compound & system & functional & remark & free-surface minus interface segregation energy per solute atom (Rice-Wang, negative = embrittling), with the solute at its as-cleaved surface site [eV] \\
\hline
Pd at the fcc Cu Σ13 (320)[001] symmetric tilt boundary & solute coverage of one atom per 0.69 nm² & PBEsol & only its sign in r2SCAN was checked against measurements & 0.37 \\
Ge at the Σ3 (111)[1-10] symmetric tilt grain boundary in bcc Mo & one solute atom per 0.69 nm² & RPBE & only its sign in r2SCAN was checked against measurements & -0.17 \\
Ti at the hcp Ru Σ7 (21-30)[0001] symmetric tilt GB & solute coverage of one atom per 0.61 nm² & RPBE & only its sign in r2SCAN was checked against measurements; the host has moments that may be an artifact & 0.28 \\